crystal, case, theory, remark, reaction enthalpy ΔH at T = 298 K [eV]
reaction Ru(C6H6)(tmm)(g) + H2(g) → Ru(s) + C6H6(g) + 2 C2H4(g), tmm: trimethylenemethane, ωB97M-V with measured sublimation enthalpies, this method missed its lab check, -1.64